Computed values

CrSbS3 in Pnma, No. 62 / r2SCAN+rVV10 and PBEsol+U / ion-clamped dielectric constant: 12.6 / ionic part of the relative permittivity: 19.2 / refractive index n: 3.55 / birefringence: 0.206 / below-bandgap Fresnel reflectance: 0.314 / electronic part of the polarisability (αel): 19.3 Å³ per formula unit
Fe2P in P-62m, No. 189 / r2SCAN / square root of the per-axis mean-square displacement (MSD) of Fe at 0 K: 0.040 Å / square root of the per-axis mean-square displacement (MSD) of P at 0 K: 0.044 Å
AgTiO(AsO4) in C2/c, No. 15, hole transport / r2SCAN+SOC (remark: The holes are so heavy that they may hop rather than move in bands, which the calculation assumes) / absolute Seebeck coefficient S(T = 300 K) at doping level N = 1e+18 cm⁻³: 756 μV/K / absolute Seebeck coefficient S(T = 300 K) at doping level N = 1e+19 cm⁻³: 557 μV/K / absolute Seebeck coefficient S(T = 300 K) at doping level N = 1e+20 cm⁻³: 359 μV/K / absolute Seebeck coefficient S(T = 300 K) at doping level N = 1e+21 cm⁻³: 161 μV/K
ErPdAl in Pnma / r2SCAN / TCR at 300 K: 0.36 % per K / resistivity ρ at T = 77 K: 5.1 micro-ohm cm / 8 nm wire resistivity at 300 K along the best of three axes: 33 micro-ohm cm / current-weighted average electron MFP ⟨ℓ⟩ at 300 K: 7.5 nm / Drude scattering time τ at 300 K: 13 fs / electronic thermal conductivity κe at 300 K estimated using the Wiedemann-Franz law: 27 W/(m·K)